Ir2FeSn (P4/mmm) | phonons alone in PBEsol, with the spins held in order, at 300 K | phonon-limited resistivity at 300 K: 45.58 μΩ cm | phonon-limited mean free path of electrons at 300 K: 11.7 nm
fergusonite LaNbO$_{4}$ | Boltzmann equation in r2SCAN | share of the lattice thermal conductivity that is tunnelling between modes at 300 K by the Boltzmann equation in r2SCAN: 16.14 % | ratio of the best direction's lattice thermal conductivity to the worst's at 300 K by the Boltzmann equation in r2SCAN: 1.45 | lattice thermal conductivity in its worst direction at 300 K by the Boltzmann equation in r2SCAN: 2.23 W/(m K) | mean width of the phonons, as a share of their frequency, at 300 K by the Boltzmann equation in r2SCAN: 3.34 % | mean lattice thermal conductivity in r2SCAN at 300 K: 2.7 W/(m K)
rhombohedral Ti$_{7}$SiO$_{16}$ (#148) | r2SCANh, of the electrons alone, at long wavelengths | birefringence: 0.081 | refractive index: 2.696
trigonal Y$_{3}$P$_{2}$Te (#164) | r2SCAN+rVV10 | shear modulus: 56 GPa | Young's modulus: 138 GPa
orthorhombic NiVOSeBr (#59) | DFT (r2SCAN) | density: 4.97 g/cm³ | energy above competing phases: 65 meV/atom | cohesive energy: 4.48 eV/atom | states at Fermi level: 0.35 per eV per atom
PtCrNbO6 (P312) | hybrid DFT (HSE06) | theoretical band gap: 2.47 eV
orthorhombic NiTe$_{2}$O$_{5}$ (#62) | r2SCAN+U | shear modulus: 27 GPa | Young's modulus: 70 GPa
orthorhombic V$_{2}$SiO$_{4}$ (#51) | r2SCAN+U | free path beyond which half of the heat is carried at 300 K by the Boltzmann equation in r2SCAN+U: 61.8 nm | share of the heat-carrying phonons' scattering that is by four-phonon collisions at 300 K by the Boltzmann equation in r2SCAN+U: 7.0 %
ZnPt2O5 (Pmn21) | hybrid DFT (HSE06) | formation energy: -0.74 eV per atom
orthorhombic LiCa$_{3}$Al$_{6}$O$_{12}$ (#35) | r2SCAN, quasi-harmonic to first order | mean linear thermal expansion at 300 K by r2SCAN: 4.4 10⁻⁶/K | mean linear thermal expansion from 300 to 1000 K by r2SCAN: 6.4 10⁻⁶/K | mean Grüneisen parameter at 300 K by r2SCAN: 0.34 | thermal pressure coefficient at 300 K by r2SCAN: 0.58 MPa/K
cubic CsBa$_{3}$Ca$_{12}$Nb$_{16}$O$_{48}$ (#202) | DFT (r2SCAN) | shear modulus: 88 GPa | Young's modulus: 227 GPa
B1 KF (100) | DFT (r2SCAN) | ionization potential: 6.38 eV [experimental value: KF (Fm-3m): ionisation energy = 10.44 eV (photoelectric threshold)]
tetragonal KNiOF$_{2}$ (#131) | DFT (r2SCAN) | largest atomic moment: 1.90 μB | magnetisation: 0.00 T | size of the spin polarisation at Fermi level: 0.00 % | lead of parallel spins over the best other order: -87 meV per magnetic atom
rhombohedral Tc$_{3}$H (11-20) (#167) | DFT (r2SCAN) | work function: 4.71 eV
trigonal Y$_{3}$Th$_{6}$N$_{8}$ (#162) | r2SCAN, quasi-harmonic to first order | mean linear thermal expansion at 300 K by r2SCAN: 8.1 10⁻⁶/K | mean linear thermal expansion from 300 to 1000 K by r2SCAN: 8.8 10⁻⁶/K | mean Grüneisen parameter at 300 K by r2SCAN: 1.62 | thermal pressure coefficient at 300 K by r2SCAN: 3.46 MPa/K
Ni3Sn (P63/mmc), (21-30) surface, no spin | DFT (r2SCAN) | work function: 4.35 eV